r2SCAN+rVV10 + spin-orbit coupling gives an extra O atom at an interstitial site inside free-standing monolayer BiOCl (remark: the same atoms are lower as another defect; such values missed their lab check) a (-1/0) defect level above the top of the valence band of 3.15 eV, a (-1/0) defect level below the bottom of the conduction band of -0.30 eV, an absolute (0/-1) transition level (vacuum level = 0) of -4.59 eV, a (0/+2) defect level above the top of the valence band of 0.23 eV, a (0/+2) defect level below the bottom of the conduction band of 2.62 eV and an absolute (+2/0) transition level (vacuum level = 0) of -7.51 eV. rev-vdW-DF2 gives O on Te's site beside a vacancy of Te across the layer in free-standing monolayer 2H-MoTe2 (remark: such values missed their lab check) a (-1/0) defect level above the top of the valence band of 1.12 eV, a (-1/0) defect level below the bottom of the conduction band of -0.02 eV and an absolute (0/-1) transition level (vacuum level = 0) of -3.96 eV. r2SCAN with HSE06 band edges predicts that interstitial H in HfO2 [Pca21] (remark: a lower state may be missing; the host's gap may be too narrow) has a (-1/+1) defect level above the top of the valence band of 3.91 eV and a (-1/+1) defect level below the bottom of the conduction band of 2.17 eV. HISS predicts that O-site S (S_{O}) in quartz (silicon(IV) oxide) [P3221, No. 154] (net spin 0 μB at charge +2 and 1 μB at charge +1) (remark: it has rearranged away from the named sites; the same atoms are lower as another defect; this method missed its lab check) has a (+1/+2) defect level above the top of the valence band of 0.66 eV and a (+1/+2) defect level below the bottom of the conduction band of 8.32 eV. DD-r2SCAN predicts that Ge-site Co (Co_{Ge}) in rutile germanium(IV) oxide (in its lowest form at each charge) (remark: not checked against measurements) has a (-2/-1) defect level above the top of the valence band of 3.73 eV, a pressure coefficient of the (-1/-2) transition level relative to the valence band maximum of 42 meV/GPa and a pressure coefficient of E_C − ε(-1/-2) of 10 meV/GPa. r2SCAN with HSE06 band edges gives S on F's site in CaF2 [Fm-3m] (remark: a charge may not be stable; the host's gap may be too narrow; this method missed its lab check) a (+1/+2) defect level above the top of the valence band of 2.61 eV and a (+1/+2) defect level below the bottom of the conduction band of 6.84 eV. dielectric-dependent range-separated hybrid r2SCAN gives Cl adsorbed on free-standing single-layer 2H-WSe2 (remark: such values missed their lab check) a (0/+1) defect level above the top of the valence band of 0.12 eV, a (0/+1) defect level below the bottom of the conduction band of 2.45 eV, an absolute (+1/0) transition level (vacuum level = 0) of -5.64 eV, a (-1/0) defect level above the top of the valence band of 1.06 eV, a (-1/0) defect level below the bottom of the conduction band of 1.52 eV and an absolute (0/-1) transition level (vacuum level = 0) of -4.71 eV. r2SCAN predicts that Hf-site Co (Co_{Hf}) in monoclinic hafnium zirconate (HfZrO4) [Pc, No. 7] (an ordered alloy, in its lowest form at each charge) (remark: not checked against measurements) has a (-2/-1) defect level above the top of the valence band of 1.61 eV, a pressure coefficient of the (-1/-2) transition level relative to the valence band maximum of 19 meV/GPa and a pressure coefficient of E_C − ε(-1/-2) of -6 meV/GPa. r2SCAN+rVV10 gives free-standing GaSe monolayer with an Se adatom (remark: the same atoms are lower as another defect; such values missed their lab check) a (0/+1) defect level above the top of the valence band of -0.02 eV, a (0/+1) defect level below the bottom of the conduction band of 2.61 eV, an absolute (+1/0) transition level (vacuum level = 0) of -6.10 eV, a (-1/0) defect level above the top of the valence band of 2.60 eV, a (-1/0) defect level below the bottom of the conduction band of -0.01 eV and an absolute (0/-1) transition level (vacuum level = 0) of -3.48 eV. r2SCAN with HSE06 band edges + a polaron self-interaction correction predicts that Si-site C (C_{Si}) in β-trisilicon tetranitride [P63/m, No. 176] (remark: the host's gap may be too narrow) has a (0/+1) defect level above the top of the valence band of 0.40 eV and a (0/+1) defect level below the bottom of the conduction band of 5.37 eV. r2SCAN gives Si-site Y (Y_{Si}) in 4H-carborundum (in its lowest form at each charge) (remark: the spin is unsure; one charge would lose its carrier to a band; not checked against measurements) a (0/+1) defect level above the top of the valence band of -0.04 eV, a pressure coefficient of the (+1/0) transition level relative to the valence band maximum of 2 meV/GPa and a pressure coefficient of E_C − ε(+1/0) of 0 meV/GPa. HSE06 gives Be on a lattice site (Be_{Si}) in diamond cubic elemental silicon (net spin 0 μB at charge 0 and 1 μB at charge -1) (remark: the spin is unsure; depends on the cell's size) a (-1/0) defect level above the top of the valence band of 0.08 eV and a (-1/0) defect level below the bottom of the conduction band of 1.05 eV. In experiments on Si (Fd-3m), the defect level above the valence band is 0.42 eV (for Be, acceptor). r2SCAN+rVV10 predicts that freestanding 2H-MoS2 monolayer with neighboring Mo and S vacancies (remark: such values missed their lab check) has a (-2/-1) defect level above the top of the valence band of 2.06 eV, a (-2/-1) defect level below the bottom of the conduction band of -0.29 eV and an absolute (-1/-2) transition level (vacuum level = 0) of -4.10 eV. r2SCAN with HSE06 band edges + a polaron self-interaction correction gives Si-site Sr (Sr_{Si}) in sinoite (disilicon dinitride oxide) (remark: the host's gap may be too narrow; the carriers probably lie mostly on the host's atoms) a (-2/-1) defect level above the top of the valence band of 3.52 eV and a (-2/-1) defect level below the bottom of the conduction band of 3.09 eV. DD-RSH-CAM predicts that Al-site Sc (Sc_{Al}) in alpha-aluminum(III) oxide (remark: less sure for a partly filled d or f shell; a charge may not be stable; the host's gap may be too wide) has a (-4/-2) defect level above the top of the valence band of 9.88 eV and a (-4/-2) defect level below the bottom of the conduction band of 0.10 eV. DD-r2SCAN predicts that the Mn–vacancy complex (Mn_{Ga}–V_{Ga}) in hexagonal gallium mononitride (net spin 5 μB at charge 0 and 4 μB at charge -1) (remark: the spin is unsure) has a (-1/0) defect level above the top of the valence band of 1.71 eV and a (-1/0) defect level below the bottom of the conduction band of 1.98 eV.